Simulation summary

Compound & System & Method & Remark & Result \\
\hline
ethylenediamine-mediated hydrolysis of the organosilicate low-k model compound Si(OSiH$_{3}$)$_{2}$(CH$_{3}$)–OSiH$_{3}$ at its Si–O bond in aqueous medium & extra explicit waters: 3, etchant: 1 M, mechanism: associative & ωB97M-V/SMD//B3LYP-D4 & this method missed its lab check; the change with temperature is unreliable & Gibbs energy barrier at 80 °C (largest rise from the reactants or any minimum reached first) 75.0 kJ/mol; log10 of the Eyring rate per bond in s⁻¹ (80 °C, 1 mol/L of etchant) 1.8 \\
the aqueous oxidation of the Si-C bond of Si(OH)3-CH3 (a cluster model of a low-k organosilicate) by H2O2 with F⁻ & 3 further explicit waters, etchant at 1 mol/L, its parts already together, multistep oxidation & ωB97M-V/SMD//B3LYP-D4 & this method missed its lab check; the change with temperature is unreliable; probably too high, as this functional overestimates saddles with a long O-O bond & Gibbs energy barrier at 80 °C (largest rise from the reactants or any minimum reached first) 176.7 kJ/mol; log10 of the Eyring rate per bond in s⁻¹ (80 °C, 1 mol/L of preassociated etchant) -13.3 \\
aqueous peracetic acid oxidation of the Ge-Si bond in a Ge(OSiH$_{3}$)$_{2}$(SiH$_{3}$)-SiH$_{3}$ cluster representing SiGe with a native oxide layer & extra explicit H2O: 3, etchant: 1 mol/L, reaction type: multistep oxidation & ωB97M-V/SMD//B3LYP-D4 & this method missed its lab check; the change with temperature is unreliable; ωB97M-V's barriers for Ge and SiGe are far above those from measured etch rates & Gibbs energy barrier at 80 °C (largest rise from the reactants or any minimum reached first) 94.1 kJ/mol; log10 of the Eyring rate per bond in s⁻¹ (80 °C, 1 mol/L of etchant) -1.0 \\
oxidative attack of CH3C(O)OOH on the Ge–H bond of the SiGe model cluster Ge(GeH$_{3}$)$_{2}$(SiH$_{3}$)-H in aqueous solution & oxidation by a one-step mechanism, 1 mol dm⁻³ etchant, 3 explicit water molecules added & ωB97M-V/SMD//B3LYP-D4 & this method missed its lab check; the change with temperature is unreliable; B3LYP-D4 and ωB97M-V disagree, so the saddle may be misplaced; probably too high, as this functional overestimates saddles with a long O-O bond; ωB97M-V's barriers for Ge and SiGe are far above those from measured etch rates & Gibbs energy barrier at 80 °C (largest rise from the reactants or any minimum reached first) 130.7 kJ/mol; log10 of the Eyring rate per bond in s⁻¹ (80 °C, 1 mol/L of etchant) -6.5 \\